DFT results

* reaction Ru(hfac)2(CO)2* → Ru(hfac)(CO)2* + hfac* on Ru(0001) precovered with 5.0 O per nm², 1.59 nm² cell, hfac: hexafluoroacetylacetonate: RPBE//rev-vdW-DF2 (remark: the barrier may be too high, as the path starts above the reactants' lowest state; the clean surface was searched harder than the layer; DFT didn't follow the whole path; the clean surface's value is doubtful; it binds differently on the clean surface) TS energy shift, covered minus clean surface, gas-referenced 1.63 eV
* N2O* → N2* + O* step on the (111) facet of Ir precovered with 1.9 hfac per nm², 1.61 nm² cell, hfac: hexafluoroacetylacetonate: r²SCAN+rVV10//rev-vdW-DF2 (remark: the same calculation in rev-vdW-DF2 missed its lab check on clean surfaces' barriers; the clean surface's cell may differ in width) TS energy shift, covered minus clean surface, gas-referenced 0.13 eV
* the reaction Si3H8* + F* → SiH3SiH2SiH2* + HF* on Si-terminated C54-TiSi2(111) precovered with 13.2 F per nm², 1.36 nm² cell: rev-vdW-DF2 (remark: this method missed its lab check on clean surfaces' barriers; the layer has a lower arrangement that the search missed; the barrier may be too high, as the path starts above the reactants' lowest state; the surface itself rearranges; the layer rearranges into a lower form than its reference; the search may have missed a lower arrangement of the layer; may include a further rebuilding of the surface; the layer is metastable; it binds differently on the clean surface) TS energy shift, covered minus clean surface, gas-referenced 0.61 eV
* the reaction Rh(EtCp)(cod)* → Rh(EtCp)* + cod* on Rh(111) precovered with 1.3 (EtCp) per nm², 1.57 nm² cell, cod: 1,5-cyclooctadiene: RPBE//rev-vdW-DF2 (remark: DFT didn't follow the whole path; the clean surface's value is doubtful) TS energy shift, covered minus clean surface, gas-referenced 0.34 eV
* the reaction H2O* + O* → 2 OH* on Ru/Si-terminated CsCl-type RuSi(110) precovered with 14.4 Si per nm², 0.97 nm² cell: r²SCAN+rVV10//rev-vdW-DF2 (remark: the same calculation in rev-vdW-DF2 missed its lab check on clean surfaces' barriers; the surface itself rearranges; it binds differently on the clean surface) TS energy shift, covered minus clean surface, gas-referenced -0.85 eV
* elementary step MoBr4(ads) + Si(ads) → MoBr3(ads) + SiBr(ads) on Si-terminated tetragonal MoSi2(112) at a precoverage of 16.9 Si nm⁻², 1.24 nm² cell: r²SCAN+rVV10//rev-vdW-DF2 (remark: the same calculation in rev-vdW-DF2 missed its lab check on clean surfaces' barriers; the layer has a lower arrangement that the search missed; the surface itself rearranges; the layer rearranges into a lower form than its reference; the clean surface's value is doubtful) TS energy shift, covered minus clean surface, gas-referenced -1.05 eV
* elementary step SiCl4* → SiCl3* + Cl* on the Co/Si-terminated CoSi(100) surface precovered by 1.3 iPr-amd nm⁻², 1.56 nm² cell, iPr-amd: N,N'-diisopropylacetamidinate: r²SCAN+rVV10//rev-vdW-DF2 (remark: the same calculation in rev-vdW-DF2 missed its lab check on clean surfaces' barriers; DFT didn't follow the whole path; the slab's lower magnetic state isn't used; the clean surface's cell may differ in width) TS energy shift, covered minus clean surface, gas-referenced 0.07 eV
* reaction SiH3N(CH3)2* → N(CH3)2* + SiH3* on Si-terminated MnP-type RhSi(011) (axes b < a < c) precovered with 7.6 Cl per nm², 1.58 nm² cell: r²SCAN+rVV10//rev-vdW-DF2 (remark: the same calculation in rev-vdW-DF2 missed its lab check on clean surfaces' barriers) TS energy shift, covered minus clean surface, gas-referenced 0.59 eV
* elementary step SiHCl3* → SiHCl2* + Cl* on the Ni/Si-terminated NiSi(111) surface precovered by 1.3 iPr-amd nm⁻², 1.54 nm² cell, iPr-amd: N,N'-diisopropylacetamidinate: RPBE//rev-vdW-DF2 (remark: a lower path, on which other bonds change too, may exist; the clean surface was searched harder than the layer; the clean surface's cell may differ in width) TS energy shift, covered minus clean surface, gas-referenced 1.11 eV
* dissociation of adsorbed MoOCl4 into adsorbed MoCl4 and O on the I-covered, Si-terminated Mo3Si(110) surface (5.2 I nm⁻²), 1.35 nm² cell: r²SCAN+rVV10//rev-vdW-DF2 (remark: the same calculation in rev-vdW-DF2 missed its lab check on clean surfaces' barriers; the layer rearranges into a higher form than its reference, and a lower one may exist; it binds differently on the clean surface) TS energy shift, covered minus clean surface, gas-referenced 2.07 eV
* reaction Ru(Me-amd)2(CO)2* → Ru(Me-amd)(CO)2* + Me-amd* on Al-terminated RuAl(100) precovered with 1.9 CH3CH(CH2)CH3 per nm², 1.61 nm² cell, Me-amd: N,N'-dimethylacetamidinate: optB88-vdW//rev-vdW-DF2 (remark: the same calculation in rev-vdW-DF2 missed its lab check on clean surfaces' barriers; the barrier may be far too high, as the path may not begin at the reactant's lowest pose; the clean surface was searched harder than the layer; DFT didn't follow the whole path; the clean surface's value is doubtful; it binds differently on the clean surface) TS energy shift, covered minus clean surface, gas-referenced -0.56 eV
* reaction Al(N(CH3)2)* → Al* + N(CH3)2* on Al/Rh-terminated RhAl(110) precovered with 5.9 P per nm², 1.01 nm² cell: RPBE//rev-vdW-DF2 (remark: the barrier may be too high, as the path starts above the reactants' lowest state; the surface itself rearranges) TS energy shift, covered minus clean surface, gas-referenced -0.42 eV
* the reaction Ta(CH3)3Cl2* → Ta(CH3)3Cl* + Cl* on Si-terminated TaSi2(10-12) precovered with 3.9 N(CH3)2 per nm², 1.53 nm² cell: RPBE//rev-vdW-DF2 (remark: it binds differently on the clean surface) TS energy shift, covered minus clean surface, gas-referenced 1.46 eV
* the reaction (CH3)3CNH2* → CH3C(CH2)(CH3)NH2* + H* on Mo(110) precovered with 2.3 (EtCp) per nm², 1.75 nm² cell: r²SCAN+rVV10//rev-vdW-DF2 (remark: the same calculation in rev-vdW-DF2 missed its lab check on clean surfaces' barriers; the clean surface's cell may differ in width) TS energy shift, covered minus clean surface, gas-referenced 0.75 eV
* reaction Ni(CH2CHCH2)(Cp)* → Ni(CH2CHCH2)* + (Cp)* on Si-terminated NiSi2(111) precovered with 5.2 H per nm², 1.15 nm² cell: rev-vdW-DF2 (remark: this method missed its lab check on clean surfaces' barriers; DFT didn't follow the whole path; the clean surface's value is doubtful) TS energy shift, covered minus clean surface, gas-referenced 0.26 eV
* the reaction Cu(P(CH3)3)(Cp)* → Cu(cyclo[CCHCHCHCH])(P(CH3)3)* + H* on Al-terminated θ-CuAl2(001) precovered with 6.6 CH3 per nm², 1.83 nm² cell: optB88-vdW//rev-vdW-DF2 (remark: the same calculation in rev-vdW-DF2 missed its lab check on clean surfaces' barriers; the layer rearranges into a higher form than its reference, and a lower one may exist; it binds differently on the clean surface) TS energy shift, covered minus clean surface, gas-referenced 1.14 eV
* WCl5* → WCl4* + Cl* over Si-terminated tetragonal WSi2(112) in the presence of 4.8 CH3 per nm², 1.24 nm² cell: r²SCAN+rVV10//rev-vdW-DF2 (remark: the same calculation in rev-vdW-DF2 missed its lab check on clean surfaces' barriers; the surface itself rearranges; the layer rearranges into a higher form than its reference, and a lower one may exist; getting through the layer probably has a higher barrier; it binds differently on the clean surface) TS energy shift, covered minus clean surface, gas-referenced 3.38 eV
* reaction SiH3N(CH3)2* → SiH2N(CH3)2* + H* on Si-terminated PtSi(011) (axes b < a < c) precovered with 3.8 CH2CHCH2 per nm², 1.58 nm² cell: optB88-vdW//rev-vdW-DF2 (remark: the same calculation in rev-vdW-DF2 missed its lab check on clean surfaces' barriers; it binds differently on the clean surface) TS energy shift, covered minus clean surface, gas-referenced 0.82 eV